Computed values

When mercury rhenium oxide (HgReO<sub>3</sub>) (Pmmm) is calculated with r2SCAN+rVV10, the net magnetization is 0.00 μB per atom. We ran r2SCAN+rVV10 on MgBe8C3N2 (I-4m2) and found that its net magnetization is 0.00 μB per atom. We ran DFT (r2SCAN) on BaGa<sub>2</sub>GeTe<sub>5</sub> (I4/mmm) and found that its net magnetization is 0.00 μB per atom. When magnesium cadmium oxide (Mg<sub>5</sub>CdO<sub>6</sub>) (C2/m) is calculated with DFT (r2SCAN), the net magnetization is 0.00 μB per atom. When S<sub>4</sub>O<sub>12</sub> (P-42<sub>1</sub>c) is calculated with r2SCAN+D4, the net magnetization is 0.00 μB per atom. When scandium gallium titanium oxide (Sc<sub>2</sub>GaTiO<sub>6</sub>) (R-3) is calculated with r2SCAN+U, the net magnetization is 0.00 μB per atom. When cesium nickel cobalt oxide (Cs<sub>2</sub>NiCoO<sub>4</sub>) (C2) is calculated with r2SCAN+U, the net magnetization is 0.00 μB per atom. We ran DFT (r2SCAN) on ZnWSiN<sub>4</sub> (Pm) and found that its net magnetization is 0.01 μB per atom.